Computed values

* low-cristobalite SiO2(101) (single-silanol coverage: 4.9 nm⁻²), band of the Si-O stretch of OH bonded to Si (mixed with the motion of the slab's own bonds; one mode per cell) at the reacting site before the step O-HfCl3* + H2 → O-HfHCl2* + HCl (earlier: HfCl4 binds at O-H and loses Cl as HCl), 1.6 nm² surface cell: PBEsol (remark: such values missed their lab check in r2SCAN+rVV10) harmonic wavenumber 908 cm-1